Computed values

Calculations on AgSn2Se3 (Immm) with r2SCAN (remark: metallic, and in good metals electrons carry most of the heat) yield a ratio of bulk to shear moduli (K/G) of 2.62, a longitudinal sound velocity v_L of 3.74 km s⁻¹, a shear sound velocity of 1.88 km s⁻¹, an average sound velocity of 2.11 km s⁻¹, a characteristic Debye temperature Θ of 216 K and an amorphous limit of the lattice thermal conductivity of 0.50 W m-1 K-1.
Calculations on Hf2RhGe2 (C2/m) with r2SCAN yield a ρλ along the worst axis of 29.9 ×10⁻¹⁶ Ω m².
With r²SCAN+rVV10, we obtain for Cs2AgPuCl6 (Fm-3m) a magnetic moment per atom of 0.50 μB per atom.
With r²SCAN+rVV10, we obtain for Pm2TeS2 (P-3m1, trigonal) a V/N of 28.2 Å^3/atom.
Calculations on Sr4Ca4Mn5Fe3O24 (P1, triclinic) with r²SCAN+U yield an E_form of -2.40 eV per atom.
With r²SCAN+rVV10, we obtain for Ba2Ca2BiAsO (I4mm, tetragonal) a m_n* parallel to the (001) plane of 0.16 m0 and an electron mass parallel to the c-axis of 1.3 m0.
With r²SCAN+rVV10, we obtain for Mg3(AsO4)2·8H2O (C2/m) a Bader partial charge averaged over Mg sites of 1.77 e, a Bader partial charge averaged over H sites of 0.64 e, a Bader partial charge averaged over As sites of 2.82 e and a Bader partial charge averaged over O sites of -1.32 e.
Calculations on Y2RhAgC (P4/mmm, tetragonal) with r2SCAN yield an unscreened Drude plasma frequency ħω_p of 3.94 eV, a minimum unscreened plasma energy over polarizations of 3.77 eV, a first (lowest) plasmon energy of 7.69 eV, a solar absorptivity of the opaque material of 48 %, a luminous transmittance of a 10 nm thick film of 31 % and a spectral width of the hyperbolic regime of 0.00 eV.
With r²SCAN+U, we obtain for BaAg4Cu3F12 (Im-3, cubic) a V/N of 15.0 Å^3/atom.
Calculations on ν-dysprosium borate with r2SCAN yield an E(VB) − E(VB−1) of 0.17 eV.
With GW (G0W0@r²SCAN), we obtain for TiGeO3 (I4/m) a calculated min. direct gap of 3.39 eV, a Z factor at the valence band edge of 0.76, a quasiparticle residue at the bottom of the conduction band of 0.75, a calculated E_g^SOC of 3.39 eV and a calculated lowest direct energy gap with spin–orbit effects of 3.39 eV.
With r2SCAN, we obtain for Rb3PbHg2F9 (P-3m1, trigonal) an E_form of -2.33 eV per atom.